Ba3Au4Cu2 [C2/m], (110) surface, 8.5 Å film by DFT (LDA) (remark: doubtful: it includes the strain energy of another functional's geometry) → surface energy σ 1.08 J/m²
(10-10)-oriented YbZnPb surface [P6_3mc], 16.3 Å thick film by GAM (remark: doubtful: it includes the strain energy of another functional's geometry) → surface energy σ 0.63 J/m²